Calculated properties

At the r2SCAN meta-GGA level, C2 Hf4 S1 Te1 [P-6m2] shows an absorption cross section per unit volume of a small sphere in water from 400 to 700 nm of 20 μm²/μm³ and an absorption cross section per unit volume of a small sphere in water from 700 to 1350 nm of 5.2 μm²/μm³.